{"formula": "orthorhombic NaInSnO4", "sg": "Pnma", "xc": "r2SCAN", "volume [Å³/atom]": 12.4}
{"formula": "tetragonal Sr2GaH7", "sg": "P4_2/m", "xc": "HSE06", "computed least direct gap [eV]": 3.12}